Q: What does r2SCAN give for Be4In3Al5S16 (space group R-3m)?
A: The formation energy is -1.04 eV/atom.

Q: What does HSEsol give for Cs2PbCl4 (space group I4/mmm)?
A: The calculated E_g is 3.17 eV.

Q: What does r2SCAN give for Hf2Al3C4 (space group P63/mmc)?
A: The formation energy is -0.62 eV/atom.

Task: estimate the r²SCAN+U result for Fe3Sb4O6F6 (space group R3m).
Answer: maximum local magnetic moment 3.48 μ_B, saturation magnetization 0.00 T and E(lowest non-FM order) − E(FM) -29 meV per magnetic atom

Q: What does r²SCAN+U+rVV10 give for manganese(III) oxide (space group P21/c)?
A: The magnetization M is 0.00 μB per atom.

Q: What does r2SCAN give for W4O11Cl2 (space group P6mm)?
A: The atomic volume is 18.3 Å³/atom.

Task: estimate the r2SCAN result for PdPb7Bi2 (space group I4/m).
Answer: calculated E_g 0.00 eV

Task: estimate the PBE result for Li5Al2Cr3O10 (space group P-1).
Answer: maximum local magnetic moment 2.32 μ_B, saturation magnetization 0.20 T and E(lowest non-FM order) − E(FM) -91 meV per magnetic atom